Computed values

At the transition-state theory on r2SCAN+rVV10 level, the reaction O-H* + HfCp(OMe)3 → O-Hf(C5H5)(OMe)2* + MeOH (HfCp(OMe)3 = (cyclopentadienyl)trimethoxohafnium) at a full inhibitor layer of (dimethylamino)trimethylsilane (bound by SiMe3(NMe2) + H* → SiC3H9* + C2H7N; 2.8 per nm²) on a-SiO2 (4.1 OH/nm²) (1.45 nm² cell, gas at 10 Pa) (remark: not checked against measurements; one patch of a glass that a learned potential made; the slab has a lower form; with estimated vibrations) shows a Arrhenius activation energy of the reaction from the adsorbed state (250 °C) of 1.27 eV, a log10 of the prefactor of the reaction from the adsorbed state in s⁻¹ (250 °C) of 7.2, a log10 of the rate constant of the reaction from the adsorbed state in s⁻¹ (250 °C) of -5.0, a log10 of the reverse rate constant in s⁻¹ (250 °C) of 10.0 and a log10 of the reaction probability per collision (250 °C) of -17.2.